DFT results

Crystal & Space group & System & Functional & Remark & Result \\
\hline
HgSb2 & P-3m1 & neutral Hg vacancy, 27-atom cell & GGA-PBEsol & doubtful & density of states within about 0.4 eV of the Fermi level 0.367 states/eV per atom \\
Mn$_{2}$Au$_{3}$Al & P4mm, #99 & - & r²SCAN & - & density of states within about 0.4 eV of the Fermi level 0.296 states/eV per atom; spin polarisation near the Fermi level -7.05 %; largest spin moment on one atom 4.287 μB \\
Hf$_{3}$Zr$_{4}$N$_{7}$ & R3, #146 & O$_\text{N}$ center (site 2 of 3), on 1 of 14 sublattice sites & OFR2 & - & density of states within about 0.4 eV of the Fermi level 0.330 states/eV per atom \\
TaMoAs$_{4}$ & P2/m, #10 & - & mBEEF & - & density of states within about 0.4 eV of the Fermi level 0.331 states/eV per atom \\
ordered PtSe$_{1.6}$Te$_{0.4}$ & P$\bar{3}$m1, #164 & Br$_\text{Se}$ center (site 3 of 4), on 1 of 24 sublattice sites & WC & - & density of states within about 0.4 eV of the Fermi level 0.316 states/eV per atom \\
PtNiAl3 & P3m1 & Pb substituting for Pt (site 2 of 3), 1 in 12 & BEEF-vdW & - & density of states within about 0.4 eV of the Fermi level 0.243 states/eV per atom \\
ordered BaMg$_{0.5}$Zn$_{1.5}$Au$_{2}$ & P$\bar{4}$m2, #115 & Vac$_\text{Au}^{0}$ center (site 3 of 3), 30-atom supercell & GGA-PBEsol & - & density of states within about 0.4 eV of the Fermi level 0.510 states/eV per atom \\
RuPtNi2Al4 & P4/mmm & - & DFT-LDA & - & density of states within about 0.4 eV of the Fermi level 0.388 states/eV per atom \\
Ge$_{2}$Si$_{5}$C & Cm, #8 & B$_\text{Si}$ center (site 4 of 5), on 1 of 30 sublattice sites & DFT-LDA & - & density of states within about 0.4 eV of the Fermi level 0.107 states/eV per atom \\
MgHf$_{2}$C & P6$_{3}$/mmc, #194 & Vac$_\text{Mg}^{0}$ center, 32-atom supercell & r²SCAN & - & density of states within about 0.4 eV of the Fermi level 0.585 states/eV per atom \\
LuAuAl & P31m, #157 & Al$_\text{i}^{0}$ center, 27-atom supercell & TM & - & density of states within about 0.4 eV of the Fermi level 0.354 states/eV per atom \\
La$_{4}$Cu$_{3}$Bi$_{8}$ & P$\bar{4}$m2, #115 & Vac$_\text{Cu}^{0}$ center (site 1 of 3), 30-atom supercell & r²SCAN & - & density of states within about 0.4 eV of the Fermi level 0.405 states/eV per atom \\